First-principles data

rev-vdW-DF2 gives the band of the C-C stretch of CH3 bonded to C (mixed with the rock of CH3 bonded to C; O-C stretch of CH bonded to two C and O; the lower in wavenumber of 2 such; one mode per cell) at the reacting site after the step AlMe2(OiPr) → AlMe(OiPr)* + Me* on bare (110)-oriented Mo (lateral cell size 1.1 nm²) (remark: not checked against measurements; the product may have lower forms) a surface-normal component of the infrared intensity per cell of 0.4 km/mol.

r²SCAN gives Er on Ca's site in CaF2 [Fm-3m] a Q_Bader(Er), q = +1 of 2.39 e.

HISS predicts that Co on Ti's site in tetragonal SrTiO3 [I4/mcm] (net spin 3 μB at charge 0 and 4 μB at charge -1, in a metastable form at charge 0) (remark: depends on the cell's size; the host itself traps this carrier about as well; may include a distortion of the host itself; this method missed its lab check) has an ε(−/0) − Ev of 0.68 eV and an Ec − ε(−/0) of 3.37 eV.

r²SCAN+rVV10 gives a freestanding (-111)-oriented monoclinic Hf0.5Zr0.5O2 (P21/c) thin film with a thickness of 6 cation layers (Hf and Zr in alternate planes, bare, doped with 2 La for Hf and 1 O vacancy per 44 Å² cell, dopants in the middle layers) (remark: not checked against measurements) a dopant-induced mean bond-vector change of cation layer 1 (counted from each surface and averaged over both faces) of 0.08 angstrom, a dopant-induced mean bond-vector change of cation layer 2 (counted from each surface and averaged over both faces) of 0.12 angstrom and a dopant-induced mean bond-vector change of cation layer 3 (counted from each surface and averaged over both faces) of 0.43 angstrom.

HSE gives Li in an interstitial position adjacent to Ca on the Ga site in alpha-GaN (charge +1, spin 1/2, about Cs symmetry, nucleus: Ga with 4 N at 1.93 to 1.95 Å, 4.6 Å from the atom with the most spin, mean of 2 alike) (remark: the isotropic part lacks core polarization) a principal value of A(⁶⁹Ga) closest to zero of 2.49 MHz, an intermediate-magnitude principal value of the ⁶⁹Ga hyperfine tensor of -7.71 MHz and a largest-magnitude principal value of the ⁶⁹Ga hyperfine tensor of -7.93 MHz.

HSE predicts that Ge on the Zr site adjacent to C on the O site in baddeleyite (ZrO2) (charge -1, spin 1/2, on the O site with 4 Zr at a mean 2.21 Å, about C1 symmetry, nucleus: Zr with 6 O at 2.05 to 2.30 Å and 1 C at 2.37 Å, 2.37 Å from the atom with the most spin) (remark: this charge is never the stable one) has an e²qQ/h (⁹¹Zr) of -30.5 MHz, a nuclear quadrupole coupling asymmetry η of 0.84, a site spin magnetisation (Voronoi-cell integration) of 0.065 electrons, a s-orbital spin population in the atom's PAW sphere of 0.012 electrons, a p contribution to the site's PAW-sphere spin magnetisation of 0.007 electrons and a d-orbital spin population in the atom's PAW sphere of 0.035 electrons.

r²SCAN + Kubo-Greenwood on PBEsol geometries predicts that Zn randomly substituted for Si in NiSi [Pnma] (24% of Si sites, equivalent to 12.0 per 100 total lattice sites, no thermal vibrations, isotropic average) (remark: a cell changed shape, which a film might not allow) has a residual electrical resistivity of 42.0 uOhm cm and a concentration-normalised residual resistivity of the defects of 3.5 μΩ cm per % of sites.

PBEsol on rescaled r²SCAN geometries predicts that an extra He atom in amorphous Ti37Al27C36 (in one cell, at the most stable site, with nearby atoms Ti 1.87, Al 2.41, Al 2.48 Å away, without zero-point energy) (remark: not checked against measurements; a learned potential made the glass) has a minimum solution energy per He atom, referenced to gaseous He of 1.50 eV.

r²SCAN gives diffusion of the interstitial O along the coincidence interface of tetragonal MoSi2(110) with TiN(001) (6:12 supercell match, relative rotation 1.7°, with the strain (2.7% and -3.8%) applied to TiN) (remark: this method missed its lab check; an idealized interface) a migration energy along [-111] of 0.89 eV, a migration energy barrier for the in-plane direction perpendicular to [-111] of 0.89 eV, a lowest-direction migration energy relative to bulk of 0.03 eV and a migration barrier in the easiest direction minus the bulk's, plus the segregation energy of -3.47 eV.

r²SCAN predicts that an O atom (bonded to 2 In and 2 Zn; 4.00 Å from the defect) at interstitial H (charge -1; as a hydroxyl; nearest metals Zn at 2.5 Å, Zn at 2.6 Å, Zn at 2.7 Å, Zn at 2.8 Å and Zn at 2.9 Å) in a-In-Zn-O (cation ratio In:Zn = 1:2) (remark: not checked against measurements; a learned potential made the glass; it may ionize in a larger cell; metals trap two of the electrons, and in HSE06 such forms are almost never as stable as charge +1; includes a lasting rearrangement of the glass; without the cell's charged background, about 0.2 eV higher per unit of positive charge; with the core hole its sign may differ) has an initial-state O 1s binding energy relative to the average for oxygen in the defect-free film of 0.05 eV and a change in the atom's initial-state O 1s binding energy on introducing the defect of 0.14 eV.

HSE06 at r²SCAN's lattice gives Si on the Ge site adjacent to F on the O site in tetragonal GeO2 (q = +1, C2v) a shortest Si–O bond length at the defect of 1.702 angstrom and an average F–Ge bond length over 2 bonds to the defect F of 2.012 angstrom.

PBEsol ΔSCF on r²SCAN+rVV10 geometries gives a C atom (in C11H22HfN3; bonded to 3 H and N; one of 6 alike) of reacted HfCp(NMe2)3 (split into C11H22HfN3 (on N and Si) and H (on N)) on bare (0001) β-Si3N4 (surface coverage 0.67 nm⁻²) (remark: its lab check passed, but had no case like this; the surface is metastable, as it has a lower form; other products may be lower) a C 1s BE (vs. E_vac of the adsorbate-free surface, one-point calibration to experiment) of 290.94 eV.

LAK on r²SCAN geometries predicts that an O atom (bonded to 3 In; 2.62 Å from the defect) at interstitial H (charge +1; as a hydroxyl; nearest metals Zn at 2.4 Å, In at 2.8 Å, In at 2.8 Å, In at 2.9 Å and In at 3.2 Å) in a-In-Zn-O (cation ratio In:Zn = 2:1) (remark: such values missed their lab check; a learned potential made the glass) has a ¹⁷O C_Q of 3.64 MHz.

r²SCAN predicts that Si on the Al site adjacent to Ga on the Al site in wurtzite AlN (q = -1, point group Cs) has a smallest bond length r(Si–N) at the defect centre (72-site cell, one-point Brillouin-zone sampling) of 1.692 angstrom and a total spin moment m_spin of 0 Bohr magnetons.

r²SCAN ΔSCF on r²SCAN+rVV10 geometries gives a C atom (bonded to 3 H and C; one of 2 alike) of intact adsorbed iPrOH on bare Pd(111) (coverage 0.95 per nm²) an EB(C 1s) (EF = 0, calibrated to one experimental line) of 284.28 eV.

r²SCAN+rVV10 gives the reaction Ge-O-H* + ZrCl4 → Ge-O-ZrCl3* + HCl (next cycle's ligand exchange; following O-H* + GeCl4 → O-GeCl3* + HCl and then O-GeCl3* + H2O → O-GeCl2(OH)* + HCl and then O-GeCl2(OH)* + H2O → O-GeCl(OH)2* + HCl and then O-GeCl(OH)2* + H2O → O-Ge(OH)3* + HCl; the grafted Ge is bonded to one O of the surface) on α-cristobalite SiO2(101) at a hydroxyl coverage of 4.9 nm⁻² (one OH per silanol Si) (periodic cell with a 1.63 nm² cross section) a TS bond length of the new H-Cl bond of 1.40 angstrom, a TS bond length of the new Zr-O bond of 2.08 angstrom, a TS bond length of the scissile O-H bond of 1.50 angstrom, a TS bond length of the scissile Zr-Cl bond of 2.72 angstrom and a lower limit of the transition-state imaginary vibrational frequency of 398 cm⁻¹.

HSE06 on r²SCAN geometries gives a Zn atom (bonded to 5 O; 3.67 Å from the defect) at an O vacancy (charge 0; the missing O was bonded to 1 Ga and 2 Zn; nearest metals Ga at 1.5 Å, Zn at 1.7 Å, Zn at 2.2 Å, Zn at 3.1 Å and Zn at 3.2 Å) in a-InGaZnO (In:Ga:Zn = 1:1:4) (remark: such values missed their lab check; a learned potential made the glass) a zinc-67 quadrupolar coupling C_Q of -22.1 MHz.

PBE0-D3(BJ)/SMD//B3LYP-D4 predicts that the hydrolytic cleavage of the Si–O bond in aqueous Si(OH)F2-OH (3 additional explicit water molecules, pure water, associative mechanism) (remark: this method missed its lab check; the change with temperature is unreliable) has a log₁₀(k_TST/s⁻¹) per bond (pure H₂O, 80 °C) of 7.2 and a log₁₀(k_TST/s⁻¹) per bond (pure H₂O, 160 °C) of 6.8.

PBEsol on rescaled r²SCAN geometries predicts that Ar in an interstitial position in AuAl2 [Fm-3m] (in equilibrium with argon at 1 bar, assuming no compound precipitates) (remark: not checked against measurements) has a log₁₀ solubility of Ar (Ar/host atomic ratio) at 100 °C of -85.0, a log₁₀ solubility of Ar (Ar/host atomic ratio) at 400 °C of -50.2 and a log₁₀ solubility of Ar (Ar/host atomic ratio) at 800 °C of -34.1.

GGA-PBEsol gives polar orthorhombic (Pca21) ZrO2 with Sn on 6.25% of the cation sites ((111) epitaxial film, biaxial strain of +2%, alloy modelled by one Zr30Sn2O64 SQS, spatially uniform switching where the spacer layers turn polar and the polar layers turn into spacers) (remark: not checked against measurements) an end-point energy difference of the switching path (final minus initial) at fixed dopant arrangement of 0.0 meV per formula unit and a c-axis spontaneous polarization, half the polarization change on switching of 44.5 μC/cm².

PBEsol on HSE06 geometries predicts that Sn on Si's site next to Te on Si's site in diamond cubic Si [Fd-3m] (charge +1, spin 1/2, about C3v symmetry, nucleus: Si with 4 Si at 2.35 to 2.36 Å, 5.74 Å from the atom with the most spin, mean of 3 alike) (remark: probably depends on the cell's size; the isotropic part lacks core polarization) has a ²⁹Si a_iso of -19.1 MHz and an axial component b of the ²⁹Si hyperfine tensor (A∥ = a + 2b) of -0.23 MHz.

r²SCAN gives HfSi2 [Cmcm] (C49 phase (c < a < b setting), uniaxial tension along [010], lateral stresses relaxed) a lateral strain ε_lat parallel to [100] at 1% axial extension of -0.2 %, a lateral strain ε_lat parallel to [100] at 2.5% axial extension of -0.6 %, a lateral strain ε_lat parallel to [100] at 5% axial extension of -1.1 %, a lateral strain ε_lat parallel to [100] at 7.5% axial extension of -1.7 %, a lateral strain ε_lat parallel to [100] at 10% axial extension of -2.1 % and a lateral strain ε_lat parallel to [100] at 12.5% axial extension of -2.4 %.

ωB97M-V//ωB97X-D3(BJ) gives the gas-phase ligand exchange Si(OCH3)4 + GeH4 → SiH(OCH3)3 + GeH3OCH3 (remark: not checked against measurements) an enthalpy of reaction at 298 K of 102.9 kJ/mol, a ΔG_rxn (100 °C, 1 bar) of 86.0 kJ/mol, a ΔG_rxn (200 °C, 1 bar) of 81.0 kJ/mol, a ΔG_rxn (300 °C, 1 bar) of 75.9 kJ/mol and a ΔG_rxn (400 °C, 1 bar) of 70.8 kJ/mol.

HSE06//r²SCAN+rVV10 gives fluorinated anatase TiO2(101), with 5.2 terminal F and 5.2 bridging F per nm², after adsorbing 1.7 HF per nm² (lateral cell area of 1.16 nm²) (remark: a rebuilt layer, which a real surface needn't reach) a valence band maximum of the slab's upper half relative to vacuum of -9.57 eV and a LUMO level of the upper half of the slab relative to vacuum of -5.63 eV.

harmonic transition-state theory on RPBE//rev-vdW-DF2 gives BHN(C(CH3)(NCH3))(CH3)* → Me-amd* + BH* on the Ru(10-11) surface (Me-amd: N,N'-dimethylacetamidinate) a 200 °C forward rate constant, log10(k/s⁻¹) of 6.4, a 300 °C forward rate constant, log10(k/s⁻¹) of 7.8, a 400 °C forward rate constant, log10(k/s⁻¹) of 8.8 and a log10 of the reverse rate constant in s⁻¹ at 300 °C, per site at unit coverages of 6.2.

RPBE on r²SCAN geometries predicts that vacancy-mediated Co diffusion in Ni3Si [Pm-3m] (Ni-site substitutional–vacancy pair, vacancy also on the Ni site) has a m_Co, lowest-energy state of 0 Bohr magnetons.

r²SCAN+rVV10 predicts that the reaction Si-CH3 + H2S → Si-SH + CH4 of one molecule with one Si-CH3 bond in hydrogenated amorphous SiC with 42 atomic percent hydrogen (simulated as Si40C44H60) (attack at Si in 4-fold C coordination, breaking a typical 1.88 Å bond to C, which has 3 H and 1 Si nearest neighbors and bond angles of 106°, 108° and 120° with that bond) (remark: the glass is a bond-switching model) has a theoretical Γ-point band gap of the cell before the molecule is introduced of 3.07 eV, a theoretical supercell band gap at Γ with the unreacted molecule nearby of 3.06 eV, a theoretical band gap Eg at Γ for the transition structure of 1.76 eV and a theoretical HOMO–LUMO gap of the product cell at Γ of 3.02 eV.

r²SCAN with semicore states predicts that an In atom (bonded to 6 O at 2.05 to 2.38 Å) in a-In-Ga-O (cation ratio In:Ga = 1:2) (undefected host, quenched structure no. 4) (remark: such values missed their lab check, which had only other elements; a learned potential made the glass) has a QCC C_Q for In-115 of -211 MHz.

PBEsol on r²SCAN+rVV10 geometries gives polar o-phase (Pca21) Hf0.5Zr0.5O2(001) with RuAl(110) top and bottom contacts shorted together (8 cation layers, ordered alloy, CsCl-structure RuAl lattice-matched to the film, abrupt monodomain, P measured from cubic fluorite, top interface with an extra 1/2 H per outermost cation, polarization directed away from the top interface) (remark: the same calculation in HSE06 missed its lab check) a Schottky barrier for electrons ΦBn (P away from the contact) of 1.30 eV, an n-type Schottky barrier with polarisation pointing towards the interface of 1.48 eV, an EF − EV at the interface that the polarisation points away from of 2.74 eV and a hole Schottky barrier height with polarization pointing toward the interface of 2.57 eV.

HSE06 ΔSCF on r²SCAN+rVV10 geometries predicts that a surface Hf atom (bonded to 5 O, and to C of the adsorbate; 1.8 Å below the adsorbate-free surface's top heavy atom) beside intact adsorbed CH2 on hydroxylated monoclinic HfO2(-111) surface (2.3 terminal OH/nm², 2.3 bridging OH/nm²) (surface coverage 0.76 nm⁻²) (remark: its lab check passed, but had no case like this; at best metastable, as a reacted form is lower; a bond of the surface opens; less sure for a transition metal in a compound) has a Hf 4f7/2 core-level shift with respect to the substrate line of -0.29 eV.

harmonic transition-state theory on RPBE//rev-vdW-DF2 predicts that the reaction Co(Me-amd)2* → Co(Me-amd)* + Me-amd* on Co/Si-terminated CoSi(100) precovered with 2.6 N(CH3)2 per nm² (1.56 nm² cell, Me-amd: N,N'-dimethylacetamidinate) (remark: a lower path may have been missed; DFT didn't follow the whole path; may be too fast, as any rise to the separated fragments isn't counted; the reactant is unbound in this method, so this means little) has a 200 °C forward rate constant, log10(k/s⁻¹) of 8.3, a 300 °C forward rate constant, log10(k/s⁻¹) of 9.3 and a 400 °C forward rate constant, log10(k/s⁻¹) of 10.0.

RPBE on rescaled r²SCAN geometries predicts that a free-standing 0.63 nm diameter [100] nanowire of Pt2Si [I4/mmm] (8 atoms per repeat, as Pt5Si3) (remark: partly reconstructed from the ideal cut) has a broadened density of states at the Fermi level (EF in the band gap) of 0.255 states/(eV atom).